Simulation summary

## dehydrated amorphous SiO2 with strained, exposed Si sites and 1.4 free OH/nm², surface O atom (bonded to Si, and to Si of the adsorbate; 0.8 Å below the adsorbate-free surface's top heavy atom) beside reacted Si(nPr)Cl3 (split into C3H7Cl2Si (on O) and Cl (on Si)), adsorbate coverage of 0.69 per nm²
r²SCAN ΔSCF on r²SCAN+rVV10 geometries results
remark: its lab check passed, but had no case like this; one small patch, and a learned potential made the glass; the surface is metastable, as it has a lower form; other products may be lower
O 1s core-electron binding energy (CEBE) from the adsorbate-free substrate's vacuum level on a scale anchored to one measured line: 538.01 eV
O 1s CLS relative to the substrate component: -0.16 eV
initial-state term of ΔEB(O 1s) relative to the substrate line: 0.04 eV
final-state contribution to the O 1s core-level shift relative to the substrate peak: -0.20 eV